We ran optPBE-vdW on Ba4SnGeBi4 (Cm) and found that its E_f is -0.73 eV/atom.
When TiCoGe (P63mc) is calculated with PBEsol, the softest optical mode frequency at q = 0 (negative if unstable) is 133.6 cm^-1.
We ran r2SCAN on V5MoRu4 (P4/mmm, #123) and found that its elastic tensor component C33 is 411.2 GPa, its elastic tensor component C44 is 103.2 GPa, its Poisson's ratio (Voigt–Reuss–Hill average) is 0.325, its polycrystalline longitudinal elastic wave velocity vl is 6.589 km s⁻¹, its polycrystalline transverse sound velocity is 3.354 km s⁻¹ and its Debye temperature (elastic) is 469.8 K.
We ran RS-DDH on ZnAt2 (P6_3mc, #186) and found that its calculated direct band gap is 2.210 eV.
We ran HSE06 on NaCaPbNbO6 (F-43m) (on the lattice of NaSrPbNbO6) and found that its electron effective mass m* is 0.30 m₀.
We ran PET-OMat-S (machine-learned potential) on CuGeSiP3 (Cm, #8) ((100)-plane biaxial strain: -1.5%) and found that its V/N is 18.5 Å³/atom.
When C6H12N2S4 (P-1, #2) is calculated with r2SCAN+D3(BJ), the V/N is 10.3 Å³/atom.
When Pd6AuCu (P4/mmm) (+1.2% uniaxial strain along [001]) is calculated with EAM (force field), the V/N is 14.7 Å³/atom.
When orthorhombic CHN is calculated with HSE06+D3 (remark: doubtful: two programs disagree under rVV10), the a is 3.899 angstrom and the lattice parameter b is 4.967 angstrom.
We ran TM on PtSiGe (Imma) (remark: doubtful: it includes the strain energy of another functional's geometry) and found that its E_f is -0.36 eV/atom.
We ran PBEsol on Ca4SbS2Cl (I4/mmm, #139) and found that its V/N is 25.2 Å³/atom.
We ran r2SCAN+D3(BJ) on TiSHCl (R3m, #160) and found that its hole effective mass mh* harmonically averaged over directions is 1.085 m₀.
When Ag2HgPbS2Te2 (C2, #5) is calculated with r2SCAN, the shortest Pb–neighbor distance in the first coordination shell is 2.587 angstrom and the longest Pb–neighbour distance in the first coordination sphere is 2.897 angstrom.
When Ga4Bi3N (Pm-3m, #221) is calculated with PBEsol, the Poisson's ratio (Voigt–Reuss–Hill average) is 0.370.
We ran r2SCAN+D4 on Be2Zn3Se5 (R3m, #160) and found that its calculated direct band gap is 2.551 eV.
When C8H7ClO2Ru (P-1, #2) is calculated with rVV10 (remark: doubtful), the hole effective mass mh* harmonically averaged over directions is 6.849 m₀.